DFT (PBEsol) predicts that ordered Sn$_{0.75}$Ge$_{0.25}$Te in No. 65 has a total-energy difference E − E(ordered P2/c) of -0.377 meV atom⁻¹.

SevenNet-0 (machine-learned potential) predicts that indium niobate in No. 9 has a total-energy difference E − E(ordered P2/c) of 48.04 meV atom⁻¹.

SOGGA predicts that CaCuAuSn$_2$ in No. 2 (remark: doubtful: it includes the strain energy of another functional's geometry) has a total-energy difference E − E(ordered P2/c) of -2.304 meV atom⁻¹.